First-principles data

r2SCAN run on InGaZnO4 (amorphous), O atom (bonded to 2 In and 2 Zn; to 1 In, 1 Ga and 1 Zn without the defect; 1.63 Å from the defect) at an O vacancy (charge +2; the missing O was bonded to 3 In and 1 Zn; nearest metals In at 2.1 Å, Zn at 2.2 Å, In at 2.4 Å, In at 2.9 Å and Ga at 3.0 Å) (remark: such values missed their lab check; a learned potential made the glass; the sign means little, as η is near 1) finished: nuclear quadrupole coupling constant C_Q of ¹⁷O = 2.61 MHz, asymmetry parameter η of the electric field gradient tensor = 0.92
LAK on r2SCAN geometries run on a-In–Ga–Zn–O with cation ratio In:Ga:Zn = 3:1:2, O atom (bonded to 2 In and 2 Zn at 1.96 to 2.21 Å), defect-free, melt-quenched sample 1 (remark: such values missed their lab check; a learned potential made the glass; the sign means little, as η is near 1) finished: nuclear quadrupole coupling constant C_Q of ¹⁷O = 2.28 MHz
r2SCAN run on a-In–Ga–Zn–O with cation ratio In:Ga:Zn = 4:2:3, O atom (bonded to 2 In and 1 Ga at 1.90 to 2.11 Å), defect-free, melt-quenched sample 2 (remark: such values missed their lab check; a learned potential made the glass) finished: nuclear quadrupole coupling constant C_Q of ¹⁷O = 6.14 MHz, asymmetry parameter η of the electric field gradient tensor = 0.17
HSE06 on r2SCAN geometries run on a-In-Zn-O (cation ratio In:Zn = 1:2), O atom (bonded to 2 In and 1 Zn; 3.41 Å from the defect) at an O vacancy holding one H (charge +1; as H on metal; the missing O was bonded to 4 In; nearest metals In at 1.9 Å, In at 2.2 Å, In at 2.5 Å, Zn at 2.9 Å and In at 2.9 Å) (remark: such values missed their lab check; a learned potential made the glass) finished: nuclear quadrupole coupling constant C_Q of ¹⁷O = 4.73 MHz
HSE06 on r2SCAN geometries run on Ga2O3 (amorphous), O atom (bonded to 3 Ga; 2.83 Å from the defect) at an O vacancy (charge 0; the missing O was bonded to 3 Ga; nearest metals Ga at 1.3 Å, Ga at 1.7 Å, Ga at 3.0 Å, Ga at 3.2 Å and Ga at 3.3 Å) (remark: such values missed their lab check; a learned potential made the glass; includes a lasting rearrangement of the glass; the sign means little, as η is near 1) finished: nuclear quadrupole coupling constant C_Q of ¹⁷O = -4.64 MHz
LAK on r2SCAN geometries run on amorphous In-Ga-Zn oxide (In:Ga:Zn = 2:2:1), O atom (neighbours Ga at 1.82 Å (which has 4 O), Ga at 1.88 Å (6 O), Ga at 2.07 Å (5 O); 2.54 Å from the defect) at interstitial H (charge -1; as H on metal; nearest metals Ga at 1.8 Å, In at 2.0 Å, In at 2.7 Å, In at 3.0 Å and Ga at 3.0 Å) (remark: such values missed their lab check; a learned potential made the glass; usually not the lowest form at this charge) finished: nuclear quadrupole coupling constant C_Q of ¹⁷O = 4.95 MHz, asymmetry parameter η of the electric field gradient tensor = 0.26